According to DFT (PBEsol), Mo self-diffusion along the Σ3 (111)[1-10] symmetric tilt grain boundary in bcc Mo (remark: the same calculation in r2SCAN missed its lab check) has a Mo vacancy migration energy along [1-10] of 0.66 eV, a Mo vacancy migration energy along [11-2] of 0.66 eV, a Mo SIA migration energy along [1-10] of 1.30 eV and a Mo SIA migration energy along [11-2] of 1.30 eV.